crystal	space group	case	observed	theory	result
bixbyite In2O3	-	at the r2SCAN geometry	refractive index 1.95 (at 1250 nm)	r²SCAN with independent particles and G0W0's gap, at 589 nm	index of refraction 2.02; linear birefringence 0.000
CsLu7S11	Cmce	after r2SCAN+rVV10 structural relaxation	-	HSE06 with spin-orbit coupling	calculated band gap 2.74 eV
monoclinic GaTe	C2/m	after r2SCAN+rVV10 structural relaxation	-	RPA	cohesive energy E_coh 2.91 eV/atom
CaZnOS	P63mc	-	-	r²SCAN+rVV10	volume 17.1 Å³/atom